Simulation summary

We ran r²SCAN on Cl substituting for Ni at the Σ7 (321)[-111] symmetric tilt grain boundary in CsCl-type NiAl (substituting on the most open Ni site, one solute atom per 0.92 nm²) (remark: not checked against measurements) and found that its segregation energy relative to a substitutional site in bulk NiAl (negative = favorable segregation) is -1.58 eV.